GeSiTa in I4mm | r2SCAN | basal-plane resistivity scaling figure of merit (ρ0λ) 11.88 10⁻¹⁶ Ω m² | ρ × λ parallel to the c axis 16.50 10⁻¹⁶ Ω m²
As2Ga3InSb2 in Amm2, at a pressure of 6 GPa | PBEsol | cell volume per atom 24.7 Å^3/atom
HfPtSi in F-43m | MGGAC | calculated direct band gap 2.442 eV
magnesium mercury oxide (Mg5HgO6) in C2/m | r2SCAN | ⟨d⟩ from the Mg site to its 6 NNs 2.148 Å
fluorite-type SrCl2 in Fm-3m | PET-OMAD-S+D3(BJ) (machine-learned potential) (remark: without LO-TO splitting) | ω_max(Γ) 189 cm^-1
Sn2S2SeTe in Pm | rVV10 | N(E) within ~0.4 eV of EF 0.272 states/eV per atom | highest Γ-point phonon frequency of the simulation cell 267.2 cm^-1
scandium indium sulfide (ScInS3) in P21/m, -0.75% axial strain in the [010] direction | PET-OMat-S+D3(BJ) (machine-learned potential) (remark: without LO-TO splitting) | ω_max(Γ) 364 cm^-1
molybdenum oxide (MoO2) in P42/mnm, with the lattice vectors of VO2 | HSE06 | softest optical mode frequency at q = 0 (negative if unstable) -402.1 cm^-1